orthorhombic Al2LaMg4 (Cmmm) was studied in DFT-r2SCAN, where its interband ε2 (0.5 eV) equals 49, its interband ε2 (0.75 eV) equals 37, its interband ε2 (1 eV) equals 31, its interband ε2 (1.25 eV) equals 31, its interband ε2 (1.5 eV) equals 38 and its interband ε2 (2 eV) equals 24.
Within r²SCAN+SOC, triclinic C18H18Bi2Br6S4 (P-1) is found to have a valence spin splitting of 0.00 meV, a valence spin splitting coefficient α of 0.00 eV Å, a conduction spin splitting of 0.00 meV and a conduction spin splitting coefficient α of 0.00 eV Å.
Within DFT-r2SCAN, monoclinic K2NaO3Tl (P21/c) is found to have an electron density of states mass of 0.44 m_e, an effective density of conduction states at 300 K of 7.4e+18 per cm³, a distance to the next conduction band of 0.91 eV, a hole mass of 7.6 m_e, a hole density of states mass of 6.3 m_e and an effective density of valence states at 300 K of 4e+20 per cm³.
BaMgCu2 (R-3m) was studied in DFT-r2SCAN, where its resistivity times mean free path along worst axis equals 21.0 ×10⁻¹⁶ Ω m².